{"compound": "MgNbFe2", "space_group": "Fm-3m", "method": "PET-OMat-S (machine-learned potential)", "remark": "doubtful: the cell is unstable against strain in DFT", "bulk modulus B [GPa]": 135}
{"compound": "hexagonal ZrO", "method": "r2SCAN", "bulk modulus B [GPa]": 211}
{"compound": "KIrSe2", "space_group": "R-3m", "system": "cell parameters taken from KIrS2", "method": "MACE-MPA-0 (machine-learned potential)", "bulk modulus B [GPa]": 101}
{"compound": "CaZrSeO6", "space_group": "P312", "method": "BEEF-vdW", "bulk modulus B [GPa]": 94}
{"compound": "Ti", "space_group": "Pm-3n", "method": "HSE06", "bulk modulus B [GPa]": 101, "measured": "Ti (α (hcp), P63/mmc): bulk modulus = 108.4 GPa (293 K)"}
{"compound": "Pd8Li", "space_group": "I4/mmm", "method": "r2SCAN", "bulk modulus B [GPa]": 162}
{"compound": "SrBiPO6", "space_group": "P312", "method": "SevenNet-0 (machine-learned potential)", "bulk modulus B [GPa]": 90}
{"compound": "Ti3Ir", "space_group": "P4/mmm", "method": "LDA", "bulk modulus B [GPa]": 194}